Simulation summary

* (010) HfSn₂SiO₈ surface in Immm, film thickness 9.8 Å: DFT-r2SCAN E_vac − E_VBM 6.78 eV